First-principles data

Within PBEsol, a neutral antimony antisite on the gallium site in CuAu-ordered InGaSb2 in P-4m2 (32-atom cell) (remark: doubtful) is found to have a net spin moment of the cell of 0.476 μB and a largest spin moment on one atom of 0.032 μB.
Substitutional phosphorus on the tellurium site (next to 3 Ga) in InGaTe2 in P-6m2 (1 in 16) was studied in PBE+D3(BJ) (remark: doubtful: the moment doesn't fit the electron count, so bands are partly filled on this k-mesh), where its net spin moment of the cell equals 0.544 μB and its largest spin moment on one atom equals 0.032 μB.